{"compound": "Cu6BiSbSe8", "space_group": "Amm2", "system": "+3.6% biaxial strain in the (001) plane", "method": "GGA-PBEsol", "total energy per atom referenced to zero strain [meV per atom]": 8.730, "mean in-plane stress (negative in compression) [GPa]": 1.658}